Relaxed structures from a DFT study of one impact of a neutral 25 eV Ar atom on β-Si3N4(0001) with 6.0 NH2 and 6.0 NH per nm², after adding 5.3 HCl per nm²; incident along the normal, on a line that passes 1.56 Å from Cl 2.5 Å above the top and 0.60 Å from H 0.7 Å above the top

They can include metastable forms, forms that only their symmetry keeps from distorting, and reference structures, such as a clean host or a free molecule. Many lattices were held, and may come from another functional. Learned potentials proposed many of the starting structures, and made any amorphous part.

A slab (8 Cl, 53 H, 69 N and 45 Si atoms), relaxed in r2SCAN with the first 60 atoms held:
175
Lattice="-6.5791 11.3953 0 -6.5791 -11.3953 0 0 0 26.7" pbc="T T F"
H -6.299 -6.236 2
H -8.83 -2.822 2
H -4.608 -2.337 2
H -2.251 0.976 2
H -6.299 1.361 2
H -11.187 1.461 2
H -8.83 4.775 2
H -4.608 5.26 2
H -6.299 8.957 2
H -7.236 -8.669 2.36
H -8.612 -5.731 2.36
H -3.89 -4.592 2.359
H -2.033 -1.933 2.36
H -7.236 -1.072 2.36
H -10.469 -0.794 2.359
H -8.612 1.866 2.36
H -3.89 3.005 2.359
H -7.236 6.525 2.36
N -6.782 -9.003 3.197
N -4.386 -7.597 3.197
Si -5.427 -6.218 3.197
N -8.549 -5.171 3.197
N -4.406 -4.818 3.197
Si -9.251 -3.586 3.197
Si -5.059 -1.591 3.197
N -6.782 -1.406 3.197
N -1.97 -1.372 3.197
N -10.985 -1.02 3.197
N -4.386 0 3.197
Si -2.672 0.213 3.197
Si -5.427 1.379 3.197
Si -11.638 2.207 3.197
N -8.549 2.426 3.197
N -4.406 2.779 3.197
Si -9.251 4.011 3.197
Si -5.059 6.006 3.197
N -6.782 6.191 3.197
N -4.386 7.597 3.197
Si -5.427 8.975 3.197
Si -7.731 -8.975 4.649
N -6.376 -6.19 4.649
Si -8.099 -6.006 4.649
Si -3.907 -4.011 4.649
N -2.193 -3.798 4.649
N -8.752 -2.778 4.649
N -4.609 -2.426 4.649
Si -1.52 -2.207 4.649
Si -7.731 -1.378 4.649
Si -10.487 -0.213 4.649
N -8.772 0 4.649
N -2.173 1.02 4.649
N -11.188 1.372 4.649
N -6.376 1.406 4.649
Si -8.099 1.591 4.649
Si -3.908 3.586 4.649
N -2.193 3.798 4.649
N -8.752 4.818 4.649
N -4.609 5.171 4.649
Si -7.731 6.218 4.649
N -6.376 9.003 4.649
N -6.799 -9.007 6.09
N -4.386 -7.598 6.123
Si -5.419 -6.203 6.109
N -8.527 -5.178 6.099
N -4.393 -4.804 6.105
N -10.961 -3.798 6.107
Si -9.242 -3.599 6.098
Si -5.065 -1.595 6.104
N -6.792 -1.405 6.093
N -1.951 -1.382 6.106
N -10.989 -1.003 6.1
N -4.384 -0.001 6.103
Si -2.669 0.199 6.093
Si -5.418 1.384 6.09
Si -11.653 2.215 6.092
N -8.541 2.415 6.098
N -4.405 2.793 6.102
Si -9.246 4.004 6.108
Si -5.074 6.008 6.104
N -6.801 6.185 6.102
Si -5.418 8.979 6.099
Si -7.762 -8.965 7.536
Si -7.74 -1.378 7.547
N -2.18 1.021 7.547
N -6.369 1.389 7.545
N -6.349 -6.197 7.564
Si -8.063 -6.013 7.558
Si -3.909 -3.996 7.577
N -8.749 -2.784 7.556
N -4.597 -2.41 7.556
Si -1.497 -2.227 7.56
Si -10.495 -0.195 7.554
N -8.786 0 7.626
N -11.213 1.38 7.56
Si -8.09 1.581 7.554
Si -3.93 3.622 7.56
N -2.21 3.809 7.636
N -8.758 4.788 7.572
N -4.622 5.194 7.556
Si -7.741 6.188 7.573
N -6.351 9.007 7.569
N -8.762 7.587 7.654
N -6.767 -8.95 8.907
N -8.554 -5.142 8.94
N -6.724 -1.327 8.902
N -1.975 -1.333 8.935
N -4.478 2.758 8.94
N -6.723 6.186 8.948
N -4.422 -4.864 8.953
Si -9.251 -3.605 8.988
Si -5.048 -1.591 9.03
N -10.995 -1.04 8.962
Si -2.671 0.2 8.975
Si -5.391 1.337 8.955
Si -11.675 2.261 8.96
N -8.565 2.433 8.95
Si -5.029 6.001 9.047
Si -5.385 8.954 8.999
Si -5.442 -6.222 9.064
N -10.944 -3.799 9.08
N -4.35 -0.006 9.056
Si -9.247 4.001 9.053
N -10.96 3.788 9.178
H -7.138 -8.345 9.644
H -8.825 -5.756 9.71
H -10.305 -0.987 9.718
H -3.993 -4.558 9.832
H -1.898 -1.842 9.812
H -7.226 -1.286 9.788
H -8.73 1.836 9.767
H -4.022 3.083 9.792
H -7.158 6.631 9.756
N -6.396 -6.33 10.469
H -12.057 0.472 10.471
N -11.502 1.335 10.522
N -8.698 4.646 10.547
N -4.462 5.241 10.468
N -4.829 -2.268 10.567
N -6.178 1.245 10.594
H -7.683 4.713 10.62
H -7.192 1.006 10.715
H -7.062 -5.635 10.788
H -5.405 -3.072 10.799
Cl -8.736 -2.706 10.766
Cl -2.133 1.046 10.812
Cl -6.393 8.97 10.82
H -10.543 1.046 10.859
H -9.102 5.511 10.943
H -5.042 4.571 10.979
H -3.944 -2.378 11.055
H -5.695 0.481 11.087
H -6.045 -6.886 11.249
H -6.041 2.093 11.222
H -4.036 5.859 11.161
H -11.89 1.913 11.31
Cl -8.867 0.472 11.729
H -9.002 3.816 12.047
Cl -3.136 -4.345 12.331
H -8.855 2.33 12.843
H -2.138 2.696 12.839
Cl -5.823 3.303 12.799
Cl -8.653 -5.25 12.948
N -9.115 3.326 12.994
Cl -5.776 -8.412 13.136
H -4.891 -4.886 13.148
H -3.76 3.178 13.169
H -9.039 -7.07 13.26
H -10.109 3.358 13.286
H -6.659 -5.065 13.362
N -2.742 3.289 13.415
H -5.634 -6.344 13.658
N -5.691 -5.302 13.713
H -8.476 3.759 13.663
H -2.595 3.045 14.393
H -5.607 -4.997 14.682

A slab after an impact (8 Cl, 53 H, 69 N and 45 Si atoms), relaxed in r2SCAN with the first 60 atoms held:
175
Lattice="-6.5791 11.3953 0 -6.5791 -11.3953 0 0 0 26.7" pbc="T T F"
H -6.299 -6.236 2
H -8.83 -2.822 2
H -4.608 -2.337 2
H -2.251 0.976 2
H -6.299 1.361 2
H -11.187 1.461 2
H -8.83 4.775 2
H -4.608 5.26 2
H -6.299 8.957 2
H -7.236 -8.669 2.36
H -8.612 -5.731 2.36
H -3.89 -4.592 2.359
H -2.033 -1.933 2.36
H -7.236 -1.072 2.36
H -10.469 -0.794 2.359
H -8.612 1.866 2.36
H -3.89 3.005 2.359
H -7.236 6.525 2.36
N -6.782 -9.003 3.197
N -4.386 -7.597 3.197
Si -5.427 -6.218 3.197
N -8.549 -5.171 3.197
N -4.406 -4.818 3.197
Si -9.251 -3.586 3.197
Si -5.059 -1.591 3.197
N -6.782 -1.406 3.197
N -1.97 -1.372 3.197
N -10.985 -1.02 3.197
N -4.386 0 3.197
Si -2.672 0.213 3.197
Si -5.427 1.379 3.197
Si -11.638 2.207 3.197
N -8.549 2.426 3.197
N -4.406 2.779 3.197
Si -9.251 4.011 3.197
Si -5.059 6.006 3.197
N -6.782 6.191 3.197
N -4.386 7.597 3.197
Si -5.427 8.975 3.197
Si -7.731 -8.975 4.649
N -6.376 -6.19 4.649
Si -8.099 -6.006 4.649
Si -3.907 -4.011 4.649
N -2.193 -3.798 4.649
N -8.752 -2.778 4.649
N -4.609 -2.426 4.649
Si -1.52 -2.207 4.649
Si -7.731 -1.378 4.649
Si -10.487 -0.213 4.649
N -8.772 0 4.649
N -2.173 1.02 4.649
N -11.188 1.372 4.649
N -6.376 1.406 4.649
Si -8.099 1.591 4.649
Si -3.908 3.586 4.649
N -2.193 3.798 4.649
N -8.752 4.818 4.649
N -4.609 5.171 4.649
Si -7.731 6.218 4.649
N -6.376 9.003 4.649
N -6.798 -9.019 6.096
Si -5.419 -6.205 6.109
N -8.53 -5.181 6.102
N -4.405 -4.804 6.082
N -10.96 -3.802 6.12
Si -9.24 -3.601 6.108
Si -5.077 -1.588 6.102
N -6.806 -1.407 6.105
N -1.949 -1.376 6.09
N -10.98 -1.001 6.105
N -4.387 0.003 6.12
Si -2.666 0.199 6.102
Si -5.418 1.39 6.097
Si -11.652 2.211 6.096
N -8.534 2.41 6.104
N -4.403 2.793 6.096
N -10.965 3.795 6.126
Si -9.243 3.998 6.107
Si -5.073 6.002 6.112
N -6.795 6.189 6.089
Si -5.414 8.982 6.099
Si -7.759 -8.989 7.546
Si -3.909 -3.974 7.524
N -4.631 -2.409 7.55
Si -1.496 -2.224 7.536
Si -3.907 3.612 7.55
Si -7.766 6.214 7.531
N -6.342 -6.172 7.575
Si -8.058 -6.03 7.551
N -2.198 -3.79 7.577
N -8.751 -2.812 7.592
Si -7.747 -1.392 7.572
Si -10.493 -0.194 7.569
N -8.78 0 7.642
N -2.163 0.985 7.574
N -11.213 1.385 7.574
N -6.349 1.417 7.573
Si -8.079 1.584 7.567
N -2.194 3.795 7.592
N -8.747 4.794 7.559
N -4.657 5.165 7.58
N -6.35 9.028 7.564
N -6.762 -8.917 8.921
N -8.605 -5.216 8.942
N -4.366 -4.855 8.883
N -2.026 -1.395 8.911
N -6.733 -1.337 8.935
N -8.568 2.453 8.948
N -4.336 2.708 8.928
N -6.784 6.304 8.899
Si -9.274 -3.671 9.008
Si -5.051 -1.614 9.037
N -10.985 -1.058 8.972
Si -2.664 0.159 9.016
Si -5.347 1.357 8.975
Si -11.67 2.291 8.965
Si -9.233 4.032 9.045
Si -5.394 8.945 9
Si -5.401 -6.184 9.058
N -4.368 -0.027 9.143
Si -5.124 5.98 9.05
N -4.393 7.567 9.104
N -10.945 3.811 9.17
H -7.225 -8.484 9.726
H -3.754 -4.694 9.679
H -2.193 -1.984 9.724
H -10.309 -0.984 9.738
H -3.739 2.884 9.742
H -7.271 6.65 9.721
H -8.762 -5.83 9.752
H -7.231 -1.177 9.811
H -8.716 1.859 9.77
N -4.641 -2.468 10.486
N -8.777 4.858 10.49
N -5.001 5.129 10.535
N -6.16 -6.039 10.567
H -5.321 -3.221 10.618
N -11.454 1.426 10.565
N -6.148 1.579 10.598
H -7.052 -5.584 10.71
H -12.155 0.682 10.664
H -7.78 4.851 10.699
Cl -8.683 -2.91 10.845
Cl -2.034 0.913 10.816
H -10.517 1.004 10.803
H -7.089 1.158 10.787
H -6.215 2.588 10.79
H -4.112 4.714 10.843
Cl -6.416 8.996 10.823
H -6.041 -6.796 11.236
H -4.705 -1.816 11.285
H -5.546 1.132 11.35
H -11.59 2.127 11.33
H -9.294 4.479 11.29
H -5.247 5.779 11.287
Cl -8.856 -7.307 11.628
Cl -8.803 0.356 11.555
H -4.18 -4.079 12.046
H -4.304 -5.641 12.747
Cl -4.497 -7.768 12.945
N -4.235 -4.608 12.927
Cl -4.874 -0.123 12.899
H -8.14 -0.907 13.278
H -7.934 -7.188 13.367
H -3.4 -4.417 13.483
H -5.096 -4.322 13.491
H -6.508 -0.743 13.687
H -6.349 -7.453 13.928
N -7.458 -1.128 14.025
N -7.297 -7.111 14.217
H -7.357 -2.155 14.199
H -7.204 -6.101 14.484
Cl -6.674 -4.082 14.693
H -7.737 -0.658 14.886
H -7.665 -7.663 14.99
